{"compound": "Sn2SeSO10", "space_group": "C2", "method": "PBEsol+D3(BJ)", "remark": "doubtful: it includes the strain energy of another functional's geometry", "alloy formation enthalpy from the C2/c parent compounds SnSO5 and SnSeO5 [meV atom⁻¹]": 4.452}